1. B2Co2Y [I4/mmm, no. 139]: r2SCAN meta-GGA R(450 nm) 39 %, R(550 nm) 46 %, R(633 nm) 51 %, R(650 nm) 51 %